## Tl3Mg2Cl7 (Cmmm)
r²SCAN+rVV10 results
density of states effective mass for electrons: 1.2 m0
conduction-band effective DOS at 300 K: 3.4e+19 cm^-3
gap to the next-higher conduction band: 0.06 eV
effective mass of a hole (m*_h): 1.3 m0
hole density-of-states effective mass: 1.3 m0
VB effective density of states at 300 K: 3.6e+19 cm^-3

## RbTi2(PO4)3 (R-3c)
r2SCAN meta-GGA results
density of states effective mass for electrons: 13 m0
conduction-band effective DOS at 300 K: 1.1e+21 cm^-3
gap to the next-higher conduction band: 0.00 eV
effective mass of a hole (m*_h): 3.2 m0
hole density-of-states effective mass: 3.0 m0
VB effective density of states at 300 K: 1.3e+20 cm^-3

## CuMn2(PO4)2 (P-1, no. 2)
r²SCAN+U results
density of states effective mass for electrons: 8.4 m0
conduction-band effective DOS at 300 K: 6.1e+20 cm^-3
gap to the next-higher conduction band in the same spin channel: 3.15 eV
absolute energy difference between the majority- and minority-spin conduction band edges: 2.83 eV
effective mass of a hole (m*_h): 2.6 m0
hole density-of-states effective mass: 2.9 m0

## Ca5Sn2N6 (C2/m, no. 12)
r2SCAN meta-GGA results
density of states effective mass for electrons: 0.31 m0
conduction-band effective DOS at 300 K: 4.3e+18 cm^-3
gap to the next-higher conduction band: 0.99 eV
effective mass of a hole (m*_h): 3.3 m0
hole density-of-states effective mass: 5.0 m0
VB effective density of states at 300 K: 2.8e+20 cm^-3

## CuGaW2O8 (C2/c, no. 15)
r2SCAN meta-GGA results
density of states effective mass for electrons: 2.5 m0
conduction-band effective DOS at 300 K: 9.7e+19 cm^-3
gap to the next-higher conduction band: 0.26 eV
effective mass of a hole (m*_h): 5.0 m0
hole density-of-states effective mass: 7.2 m0
VB effective density of states at 300 K: 4.9e+20 cm^-3

## NaAcCl4 (I41/amd)
r²SCAN+rVV10 results
density of states effective mass for electrons: 1.6 m0
conduction-band effective DOS at 300 K: 5e+19 cm^-3
gap to the next-higher conduction band: 0.00 eV
effective mass of a hole (m*_h): 1.5 m0
hole density-of-states effective mass: 1.5 m0
VB effective density of states at 300 K: 4.5e+19 cm^-3

## NaBaTbCl6 (P-31c, no. 163)
r²SCAN+rVV10 results
density of states effective mass for electrons: 5.5 m0
conduction-band effective DOS at 300 K: 3.2e+20 cm^-3
gap to the next-higher conduction band: 0.00 eV
effective mass of a hole (m*_h): 7.2 m0
hole density-of-states effective mass: 14 m0
VB effective density of states at 300 K: 1.2e+21 cm^-3

## K3Dy3US8 (R-3m, no. 166)
r²SCAN+rVV10 results
density of states effective mass for electrons: 8.6 m0
conduction-band effective DOS at 300 K: 6.3e+20 cm^-3
gap to the next-higher conduction band in the same spin channel: 0.13 eV
effective mass of a hole (m*_h): 22 m0
hole density-of-states effective mass: 11 m0
VB effective density of states at 300 K: 8.6e+20 cm^-3

## Cs2PuBr6 (Fm-3m, no. 225)
r²SCAN+rVV10 results
density of states effective mass for electrons: 8.6 m0
conduction-band effective DOS at 300 K: 6.3e+20 cm^-3
gap to the next-higher conduction band in the same spin channel: 0.00 eV
hole density-of-states effective mass: 23 m0
VB effective density of states at 300 K: 2.7e+21 cm^-3
energy separation to the next valence band of the same spin: 0.09 eV

## SrAgGe2O6 (C2/c, no. 15)
r2SCAN meta-GGA results
density of states effective mass for electrons: 6.5 m0
conduction-band effective DOS at 300 K: 4.1e+20 cm^-3
gap to the next-higher conduction band in the same spin channel: 0.00 eV
effective mass of a hole (m*_h): 6.6 m0
hole density-of-states effective mass: 7.2 m0
VB effective density of states at 300 K: 4.9e+20 cm^-3

## NaAlSe2 (I4/mcm, no. 140)
r2SCAN meta-GGA results
density of states effective mass for electrons: 0.22 m0
conduction-band effective DOS at 300 K: 2.6e+18 cm^-3
gap to the next-higher conduction band: 1.33 eV
effective mass of a hole (m*_h): 0.89 m0
hole density-of-states effective mass: 1.2 m0
VB effective density of states at 300 K: 3.1e+19 cm^-3

## NaPdGaO4 (Imma, no. 74)
r2SCAN meta-GGA results
density of states effective mass for electrons: 0.81 m0
conduction-band effective DOS at 300 K: 1.8e+19 cm^-3
gap to the next-higher conduction band: 0.39 eV
effective mass of a hole (m*_h): 3.1 m0
hole density-of-states effective mass: 3.2 m0
VB effective density of states at 300 K: 1.5e+20 cm^-3

## chalcopyrite ZnSiAs2 (I-42d, no. 122)
r2SCAN meta-GGA results
density of states effective mass for electrons: 0.65 m0
conduction-band effective DOS at 300 K: 1.3e+19 cm^-3
gap to the next-higher conduction band: 0.14 eV
effective mass of a hole (m*_h): 0.35 m0
hole density-of-states effective mass: 0.40 m0
VB effective density of states at 300 K: 6.4e+18 cm^-3

## C6H20N6O8Pt (P-1)
r²SCAN+rVV10 results
density of states effective mass for electrons: 8.8 m0
conduction-band effective DOS at 300 K: 6.5e+20 cm^-3
gap to the next-higher conduction band: 0.06 eV
effective mass of a hole (m*_h): 4.2 m0
hole density-of-states effective mass: 5.9 m0
VB effective density of states at 300 K: 3.6e+20 cm^-3

## HgCr(SeO4)2 (C2/m, no. 12)
r2SCAN meta-GGA results
density of states effective mass for electrons: 3.9 m0
conduction-band effective DOS at 300 K: 1.9e+20 cm^-3
gap to the next-higher conduction band in the same spin channel: 1.24 eV
effective mass of a hole (m*_h): 2.5 m0
hole density-of-states effective mass: 3.5 m0
VB effective density of states at 300 K: 1.7e+20 cm^-3

## Cu2BeGeTe4 (I-4, no. 82)
r²SCAN+rVV10 results
density of states effective mass for electrons: 0.34 m0
conduction-band effective DOS at 300 K: 5.1e+18 cm^-3
gap to the next-higher conduction band: 2.15 eV
effective mass of a hole (m*_h): 0.40 m0
hole density-of-states effective mass: 0.85 m0
VB effective density of states at 300 K: 2e+19 cm^-3

## Cs2OsBr5Cl (I4mm, no. 107)
r²SCAN+rVV10 results
density of states effective mass for electrons: 12 m0
conduction-band effective DOS at 300 K: 1e+21 cm^-3
gap to the next-higher conduction band in the same spin channel: 0.00 eV
effective mass of a hole (m*_h): 2.5 m0
hole density-of-states effective mass: 3.4 m0
VB effective density of states at 300 K: 1.6e+20 cm^-3

## K2TlRuBr6 (P-1)
r²SCAN+rVV10 results
density of states effective mass for electrons: 2.1 m0
conduction-band effective DOS at 300 K: 7.8e+19 cm^-3
gap to the next-higher conduction band in the same spin channel: 0.74 eV
effective mass of a hole (m*_h): 3.2 m0
hole density-of-states effective mass: 3.1 m0
VB effective density of states at 300 K: 1.4e+20 cm^-3

## Sr3Sm2UN6 (C2/m, no. 12)
r2SCAN meta-GGA results
density of states effective mass for electrons: 4.9 m0
conduction-band effective DOS at 300 K: 2.7e+20 cm^-3
gap to the next-higher conduction band: 0.04 eV
effective mass of a hole (m*_h): 3.7 m0
hole density-of-states effective mass: 10 m0
VB effective density of states at 300 K: 8.1e+20 cm^-3

## Ca2SiS4 (Fddd, no. 70)
r2SCAN meta-GGA results
density of states effective mass for electrons: 0.91 m0
conduction-band effective DOS at 300 K: 2.2e+19 cm^-3
gap to the next-higher conduction band: 0.09 eV
effective mass of a hole (m*_h): 0.96 m0
hole density-of-states effective mass: 1.4 m0
VB effective density of states at 300 K: 4.3e+19 cm^-3

## RbKTl2O2 (Cm, no. 8)
r2SCAN meta-GGA results
density of states effective mass for electrons: 0.69 m0
conduction-band effective DOS at 300 K: 1.4e+19 cm^-3
gap to the next-higher conduction band: 1.28 eV
effective mass of a hole (m*_h): 1.8 m0
hole density-of-states effective mass: 3.3 m0
VB effective density of states at 300 K: 1.5e+20 cm^-3

## C6H6LaNO8S (P-1, no. 2)
r²SCAN+rVV10 results
density of states effective mass for electrons: 8.9 m0
conduction-band effective DOS at 300 K: 6.7e+20 cm^-3
gap to the next-higher conduction band: 0.09 eV
effective mass of a hole (m*_h): 12 m0
hole density-of-states effective mass: 11 m0
VB effective density of states at 300 K: 9.2e+20 cm^-3

## K2Na3SiP3 (Pnma, no. 62)
r²SCAN+rVV10 results
density of states effective mass for electrons: 1.1 m0
conduction-band effective DOS at 300 K: 3e+19 cm^-3
gap to the next-higher conduction band: 0.00 eV
effective mass of a hole (m*_h): 5.1 m0
hole density-of-states effective mass: 9.6 m0
VB effective density of states at 300 K: 7.5e+20 cm^-3

## FeB12H12 (P-1, no. 2)
r²SCAN+rVV10 results
density of states effective mass for electrons: 13 m0
conduction-band effective DOS at 300 K: 1.2e+21 cm^-3
gap to the next-higher conduction band in the same spin channel: 0.00 eV
effective mass of a hole (m*_h): 13 m0
hole density-of-states effective mass: 17 m0
VB effective density of states at 300 K: 1.8e+21 cm^-3

## KZn4(BO3)3 (P2/c, no. 13)
r2SCAN meta-GGA results
density of states effective mass for electrons: 0.49 m0
conduction-band effective DOS at 300 K: 8.5e+18 cm^-3
gap to the next-higher conduction band: 0.85 eV
effective mass of a hole (m*_h): 4.0 m0
hole density-of-states effective mass: 9.3 m0
VB effective density of states at 300 K: 7.2e+20 cm^-3

## BaNp(PO4)2 (C2/c, no. 15)
r2SCAN meta-GGA results
density of states effective mass for electrons: 27 m0
conduction-band effective DOS at 300 K: 3.5e+21 cm^-3
gap to the next-higher conduction band in the same spin channel: 0.28 eV
effective mass of a hole (m*_h): 35 m0
hole density-of-states effective mass: 20 m0
VB effective density of states at 300 K: 2.2e+21 cm^-3

## RbCaBrCl2 (P4/mmm, no. 123)
r²SCAN+rVV10 results
density of states effective mass for electrons: 0.41 m0
conduction-band effective DOS at 300 K: 6.5e+18 cm^-3
gap to the next-higher conduction band: 0.44 eV
effective mass of a hole (m*_h): 2.0 m0
hole density-of-states effective mass: 5.1 m0
VB effective density of states at 300 K: 2.9e+20 cm^-3

## cubic K2LiAlF6 (Fm-3m, no. 225)
r2SCAN meta-GGA results
density of states effective mass for electrons: 0.56 m0
conduction-band effective DOS at 300 K: 1.1e+19 cm^-3
gap to the next-higher conduction band: 2.17 eV
effective mass of a hole (m*_h): 4.2 m0
hole density-of-states effective mass: 15 m0
VB effective density of states at 300 K: 1.4e+21 cm^-3

## In2SiClF5 (I4mm, no. 107)
r2SCAN meta-GGA results
density of states effective mass for electrons: 0.90 m0
conduction-band effective DOS at 300 K: 2.1e+19 cm^-3
gap to the next-higher conduction band: 1.39 eV
effective mass of a hole (m*_h): 1.1 m0
hole density-of-states effective mass: 2.2 m0
VB effective density of states at 300 K: 8.4e+19 cm^-3

## CsLiRuF6 (P312, no. 149)
r2SCAN meta-GGA results
density of states effective mass for electrons: 25 m0
conduction-band effective DOS at 300 K: 3.2e+21 cm^-3
gap to the next-higher conduction band in the same spin channel: 0.00 eV
absolute energy difference between the majority- and minority-spin conduction band edges: 1.77 eV
hole density-of-states effective mass: 20 m0
VB effective density of states at 300 K: 2.2e+21 cm^-3

## Sr3P4 (Fdd2, no. 43)
r²SCAN+rVV10 results
density of states effective mass for electrons: 1.0 m0
conduction-band effective DOS at 300 K: 2.5e+19 cm^-3
gap to the next-higher conduction band: 0.00 eV
effective mass of a hole (m*_h): 1.9 m0
hole density-of-states effective mass: 3.9 m0
VB effective density of states at 300 K: 1.9e+20 cm^-3

## Gd5O4(TeO3)2I3 (C2/m, no. 12)
r2SCAN meta-GGA results
density of states effective mass for electrons: 3.0 m0
conduction-band effective DOS at 300 K: 1.3e+20 cm^-3
gap to the next-higher conduction band in the same spin channel: 0.01 eV
effective mass of a hole (m*_h): 2.7 m0
hole density-of-states effective mass: 3.8 m0
VB effective density of states at 300 K: 1.9e+20 cm^-3